Si(100)-(2×1):F with one F on each dimer atom, etch step (*Si)SiF3 → *SiF + SiF2(g) (SiF2 leaving; once the site has reacted with 2 F2), 1.18 nm² cell by rev-vdW-DF2//r²SCAN+rVV10 (remark: r2SCAN+rVV10 missed its lab check on barriers) → activation energy 1.95 eV, reverse activation energy from the adsorbed products 0.17 eV, overall barrier including desorption (largest rise from any state to a later one) 1.99 eV
RuO2* dissociation to RuO* + O* on I/Ru(0001) with 5.9 I atoms/nm², 1.02 nm² cell by harmonic transition-state theory on rev-vdW-DF2 (remark: this method missed its lab check on clean surfaces' barriers; the barrier may be too high, as the path starts above the reactants' lowest state) → log₁₀ of the forward rate constant k_f (s⁻¹) at 200 °C 9.0, log₁₀ of the forward rate constant k_f (s⁻¹) at 300 °C 9.6, log₁₀ of the forward rate constant k_f (s⁻¹) at 400 °C 10.1, log10 of the reverse rate constant in s⁻¹ at 300 °C, per site at unit coverages 4.8
SiMe2(NMe2)2 adsorbed on dried amorphous SiO2, with strained, exposed Si and 1.4 free OH per nm², coverage 0.69 per nm², intact by RPBE-D3//r²SCAN+rVV10 (remark: the same calculation in r2SCAN+rVV10 missed its lab check; one small patch, and a learned potential made the glass; the surface is metastable, as it has a lower form) → adsorption energy E_ads (negative = exothermic) -1.68 eV
low-density a-InGaZnO4 model with ρ = 4.75 g·cm⁻³, In atom (bonded to 5 O; 2.92 Å from the defect) at interstitial H (charge -1; as a hydroxyl; nearest metals Ga at 2.6 Å, In at 2.9 Å, In at 3.0 Å, Ga at 3.8 Å and Zn at 3.8 Å) by DFT-r2SCAN (remark: not checked against measurements; a learned potential made the glass; metals trap two of the electrons, and in HSE06 such forms are almost never as stable as charge +1; without the cell's charged background, about 0.2 eV higher per unit of positive charge; with the core hole its sign may differ) → initial-state In 1s core-level shift (CLS) from the mean In binding energy in the defect-free film 0.09 eV, initial-state indium 1s core-electron binding energy minus that of the same atom without the defect -0.32 eV
isolated slab with 8 metal-atom layers built from bulk ferroelectric Pca21 HfO2 in the (110) orientation, polar axis c, with 3 H2O taken up on each face per 36 Å² cell by r²SCAN+rVV10 (remark: not checked against measurements) → mean bond distance from surface OH to its 3 neighbouring cations 2.26 Å, average Bader charge per surface OH group with 3 cation neighbors -0.68 e, average M–H2O bond length for surface H2O coordinated to 1 cation 2.22 Å, avg. H2O Bader charge (at the surface, bound to 1 cation) -0.01 e